Calculated properties

Compound; Space group; System; Theory; Remark; Result
Zr3Co; Cmcm; (021) surface, ending in Zr over ZrCo; r2SCAN; -; scalar surface stress ½ Tr f (positive if tensile) -0.1 N/m
C4H6CdClN3O3S; P-1; -; HSE06; -; calculated monolayer bandgap Eg 5.65 eV
MgCd4Te5; I-4m2; interstitial tellurium; HSE06; -; "double donor level (+2/+1) above Ev 0.11 eV; double donor level (+2/+1) below Ec 1.75 eV; donor level (+1/0) above Ev 0.42 eV; donor level (+1/0) below Ec 1.44 eV"
AlSe; R-3m; -; HSE06; -; calculated monolayer bandgap Eg 2.83 eV
InIrO4; P21/c; (100) facet, terminated by a half-occupied layer of O, with O and Ir beneath; r2SCAN; -; E_vac − EF 6.82 eV
Ca2SnO4; Pbam; interstitial calcium, growth conditions giving the lowest defect formation energy; r²SCAN with HSE06 band edges; further charges may be stable; "defect formation energy ΔHD,q (q = +2, EF = EV) -2.01 eV; defect formation energy ΔHD,q (q = +1, EF = EV) 1.84 eV; defect formation energy ΔHD,q (q = 0, EF = EV) 4.86 eV"
2H-Si; -; substitutional nitrogen impurity; HSE06; further charges may be stable; "transition level (+1/-1) above Ev 0.44 eV; transition level (+1/-1) below Ec 0.53 eV"
Nb3AsTe3; P63/m; (10-10) facet, Te-terminated, with Nb beneath; r2SCAN; -; perpendicular relaxation of the outermost tellurium atoms away from the slab's central plane 0.16 Å
ZnInPS; R3m; indium vacancy defect, growth conditions giving the lowest defect formation energy; r²SCAN with HSE06 band edges; further charges may be stable; "defect formation energy ΔHD,q (q = +1, EF = EV) 1.35 eV; defect formation energy ΔHD,q (q = 0, EF = EV) 2.40 eV; defect formation energy ΔHD,q (q = -1, EF = EV) 3.06 eV; defect formation energy ΔHD,q (q = -2, EF = EV) 4.80 eV; defect formation energy ΔHD,q (q = -3, EF = EV) 6.22 eV"
SrAs2O4; C2; (100) facet, terminated by 2 As, with 2 O beneath, from the bulk band edges; r²SCAN+rVV10; -; ionization energy 6.13 eV
Ba5Sb4; Cmce; (001) facet, terminated by 2 Ba, with Sb beneath, from the bulk band edges; HSE06; -; ionization energy 2.40 eV
ZnAlPSe; R3m; carbon-for-phosphorus substitution, growth conditions giving the lowest defect formation energy; r²SCAN with HSE06 band edges; -; defect formation energy at mid-gap 1.28 eV